Computed values

gaseous CF2ICF2I⁻, doublet, in loosely held pieces, anion of: tetrafluoro-1,2-diiodoethane
functional: ωB97X-D3(BJ)
zero-point energy: 0.615 eV
maximum harmonic vibrational wavenumber: 1958 cm^-1

gas-phase reaction Ag(NEtMe) → AgH + MeN=CHMe
functional: ωB97M(2)//PBE0-D3(BJ)
remark: not checked against measurements
enthalpy change of the reaction at 298 K: 25.1 kJ/mol

gaseous RhCl3, name: rhodium trichloride
functional: ωB97X-D3(BJ)
remark: a ground state's spin is unsure
zero-point energy: 0.100 eV

AlH(CH3)I adsorbed on Al-terminated θ-CuAl2(001)
functional: RPBE//rev-vdW-DF2
remark: the same calculation in rev-vdW-DF2 missed its lab check
adsorption energy E_ads (negative = bound): -1.25 eV
formation energy w.r.t. Al(s) + CH4(g) + HI(g) + H2(g): -1.14 eV

a free-standing (011) film of 4 cation layers cut from polar orthorhombic (Pca21) ZrO2, polar axis c, with 3 H2O taken up on each face and 1 × (H⁺ taken off on the positive face and H⁺ added on the negative face) per 38 Å² cell
functional: one-shot HSE06 on r²SCAN+rVV10 orbitals and geometries
remark: not checked against measurements; some molecules are loosely bound and turn easily; sensitive to the arrangement of H; the k-mesh can miss a band edge
ionization energy (IE) of the surface toward which the polarization points: 7.48 eV
ionization energy of the negative polar surface: 7.44 eV
E_vac − E_CBM at the positive polar face: 1.78 eV
Eea (negatively polarised face): 1.75 eV
computed band-gap energy (counting any surface states): 5.70 eV

porous carbon-doped oxide (SiCOH) with a methyl-to-silicon ratio of 2:3 (Si27C18O45H54 supercell), one H2 molecule, at the bottleneck in one periodic cell, closest contact 2.72 Å between H of the gas and H of the glass, opening centred 2.77 Å from the nearest atom of the undisturbed structure
functional: PBE0-D3(BJ) on r²SCAN+rVV10 geometries
remark: not checked against measurements; the glass is a bond-switching model; the top is approximate, as no saddle converged
permeation energy barrier ΔE_perm (top of the easiest pathway through the glass, with the free gas as zero): -0.07 eV
migration barrier from the lowest-energy site to the highest saddle point on the most favorable path through the glass: 0.04 eV

indium gallium zinc oxide [P2/m], point defect N_{O}, row-ordered Ga/Zn, charge state 0, Cs symmetry
functional: RPBE at r²SCAN's lattice
mean separation of the defect's nitrogen atom from 2 neighbouring gallium atoms: 1.912 Å

CH2NH on the Si/Ti-terminated C54 TiSi2(131) surface (a < b < c setting)
functional: r²SCAN+rVV10//rev-vdW-DF2
remark: the same calculation in rev-vdW-DF2 missed its lab check on binding energies
harmonic ΔG_ads at 200 °C, 10 Pa: -1.06 eV
harmonic ΔG_ads at 300 °C, 10 Pa: -0.78 eV
harmonic ΔG_ads at 400 °C, 10 Pa: -0.51 eV

[Ag(CH2N5)(H2O)] dissolved in water, linear, singlet, ligand bound by 1 ring N; ligand, in any protonation state: 5-aminotetrazolate
functional: ωB97M-V/SMD//B3LYP-D4 with 12 explicit outer waters
sum of IAO charges on the outer-shell water molecules: -0.08 e

gas-phase reaction ZnH(NiPr2) → Zn + HNiPr2
functional: ωB97M(2)//PBE0-D3(BJ)
remark: not checked against measurements
single-step enthalpy barrier at 298 K: 270.9 kJ/mol

reaction 1/2 [RhCl(CO)2]2(g) + 3/2 [Al(CH3)2Cl]2(g) + 2 H2(g) → RhAl(s) + 2 Al(CH3)Cl2(g) + 2 CO(g) + 4 CH4(g)
functional: ωB97M(2) with measured sublimation enthalpies and rev-vdW-DF2's formation energy of the solid
remark: the same calculation in ωB97M-V missed its lab check
ΔHr at 298 K: -2.24 eV

wurtzite GaN [P63mc], interstitial O, neutral
functional: DFT-PBEsol
remark: rough, as an atom is too loosely held to be harmonic
on-site force constant of O along the softest direction: 2.0 eV/Å²
middle eigenvalue of the on-site force-constant matrix of O: 17.0 eV/Å²
O self-force constant along the stiffest principal axis: 39.2 eV/Å²